First-principles data

Si (Fd-3m), recoiling Si atom, bonded to 4 Si, 144-atom cell at 0 K, kicked along [1 0.31 -0.38], 56° from pointing at a bonded neighbour, on a line that passes 0.2 Å from the Si atom 4.5 Å ahead, one trajectory after a recoil of 17.2 eV by r2SCAN molecular dynamics => potential energy over the perfect crystal's (at 38.88 fs) 11.09 eV, potential energy over the perfect crystal's (at 55.01 fs) 11.45 eV, potential energy over the perfect crystal's (at 84.07 fs) 14.65 eV
HfO2, knocked-on hafnium atom, monoclinic baddeleyite structure, axes a < b < c, β = 99°, bonded to 7 O, 192-atom cell at 0 K, kicked about 3° off [100], 33° from pointing at a bonded neighbour, on a line that passes 1.1 Å from the O atom 1.7 Å ahead, one trajectory after a recoil of 14.3 eV by HSE06 on r2SCAN geometries (remark: not checked against measurements; may be off, as a trajectory didn't conserve energy well) => potential energy over the perfect crystal's (at the trajectory's highest frame) 11.14 eV
AlN (P63mc), recoiling Al atom, wurtzite structure, bonded to 4 N, 192-atom cell at 0 K, kicked about 3° off the line of one of its bonds, away from that neighbour, 67° from pointing at a bonded neighbour, 72° from the c axis, on a line that passes 1.3 Å from the Al atom 4.2 Å ahead, one trajectory after a recoil of 29.7 eV by HSE06 on r2SCAN geometries (remark: not checked against measurements) => potential energy over the perfect crystal's (at the trajectory's highest frame) 22.82 eV
Si3N4, knocked-on nitrogen atom, one simulation in a 182-atom β-Si3N4 cell at 0 K, 17.2 eV transferred to an atom outside the threefold axes with 3 bonds to Si, momentum tilted approx. 3° from [-1010] and 55° from the direction of a bonded neighbour, N atom at forward distance 4.1 Å and lateral offset 0.5 Å by HSE06 on r2SCAN geometries (remark: not checked against measurements) => potential energy over the perfect crystal's (at the trajectory's highest frame) 14.78 eV
MgO (Fm-3m), recoiling O atom, bonded to 6 Mg, 184-atom cell at 0 K, kicked about 3° off [110], 44° from pointing at a bonded neighbour, on a line that passes 0.2 Å from the O atom 3.0 Å ahead, one trajectory after a recoil of 20.6 eV by r2SCAN molecular dynamics => potential energy over the perfect crystal's (at 27.66 fs) 14.64 eV, potential energy over the perfect crystal's (at 43.52 fs) 16.04 eV, potential energy over the perfect crystal's (at 62.27 fs) 15.86 eV, potential energy over the perfect crystal's (at 92.27 fs) 14.76 eV, potential energy over the perfect crystal's (at 139.59 fs) 14.82 eV, potential energy over the perfect crystal's (at 208.84 fs) 13.37 eV
SiGe (#216), knocked-on silicon atom, E_PKA = 20.6 eV, one run, T = 0 K, 144 atoms, CN = 4 (Ge), initial velocity along [-1 -0.72 0.65], 11° off the PKA→bonded neighbor vector, impact parameter b = 0.5 Å to Ge 2.4 Å ahead by PBEsol on r2SCAN geometries (remark: not checked against measurements) => potential energy over the perfect crystal's (at the trajectory's highest frame) 14.03 eV
SiC (#186), knocked-on silicon atom, 4H polytype, PKA on one of the inequivalent sites with 4 C nearest neighbors, 192-atom supercell at 0 K, recoil toward a bonded neighbor about 3° off that bond axis, 3° from the closest bond direction, 109° from the c axis, impact parameter 0.1 Å with the C atom 1.9 Å ahead, single trajectory at a PKA energy of 22.6 eV by r2SCAN molecular dynamics => potential energy over the perfect crystal's (at 3.61 fs) 3.83 eV, potential energy over the perfect crystal's (at 5.44 fs) 8.35 eV, potential energy over the perfect crystal's (at 7.38 fs) 9.83 eV, potential energy over the perfect crystal's (at 11 fs) 8.29 eV, potential energy over the perfect crystal's (at 16.68 fs) 12.95 eV, potential energy over the perfect crystal's (at 24.84 fs) 17.07 eV